DFT results

Within r2SCAN, YbGdCu4 (space group I-4m2) (remark: doubtful: the reference from which the result counts may be unsound) is found to have an energy of mixing from YbCu2 and GdCu2 in the Fd-3m structure of -2.319 meV/atom. Within optPBE-vdW, Mn on the Ga site in hexagonal YGaO3 (space group P63cm) (1 in 6) is found to have a net spin moment of the cell of 3.997 μB and a largest spin moment on one atom of 3.573 μB. ordered Zr0.5Ti0.5B2 (space group P6/mmm) was studied in TASK, where its density of states within about 0.4 eV of the Fermi level equals 0.117 states/eV per atom. Within PBEsol, In3S4 (space group Cmmm) is found to have a computed band gap of 0.00 eV. Ba substituting for Ca in Ca2Cu3O5 (space group Cmmm) (1 in 8) was studied in r2SCAN+D3(BJ), where its substitution energy equals 1.21 eV. Ag substituting for Zn in Mg2CdZnO4 (space group P-4m2) (1 in 8) was studied in DD-PBE0, where its computed gap between filled and empty levels equals 2.340 eV, its net spin moment of the cell equals 1 μB and its largest spin moment on one atom equals 0.423 μB. A sheet of WMo2O8 (space group P-3m1) (2 layers) was studied in LDA, where its density of states within about 0.2 eV of the Fermi level equals 0.246 states/eV per atom. Within r2SCAN, ordered BeZn0.75Cd0.25S0.5Te1.5 (space group Fmm2) is found to have a hole mass (harmonic mean over directions) of 0.325 m_e and an energy of mixing from Be2Cd2STe3 and Be2Zn2STe3 in the Pmm2 structure of 6.647 meV/atom.